Computed values

Ac2MgO4 [I4/mmm], (100) facet, film thickness 7.9 Å | HISS | E_vac − E_VBM 5.4 eV